Computed values

compound, case, method, remark, X-ray absorption onset E_onset at the O K edge (0.25 Mb criterion) [eV], center of gravity of the O K-edge absorption from 528 to 548 eV [eV], energy position of peak 1 of 2 in the O K-edge X-ray absorption near-edge structure [eV], photon energy of O K-edge absorption peak 2 of 2 [eV]
low-density a-InGaZnO4 (ρ = 5.24 g/cm³), "O atom (neighbours Ga at 1.86 Å (which has 3 O), Zn at 1.87 Å (4 O), In at 2.06 Å (6 O); 2.84 Å from the defect) at an O vacancy (charge 0; the missing O was bonded to 1 In, 1 Ga and 1 Zn; nearest metals Ga at 1.4 Å, Zn at 1.8 Å, In at 2.2 Å, Zn at 3.0 Å and In at 3.5 Å), spectral broadening 1 eV, measured ZnO peak used as the energy calibration standard", r2SCAN with half a core hole, such values missed their lab check; a learned potential made the glass, 531.97, 538.88, 534.3, 539.2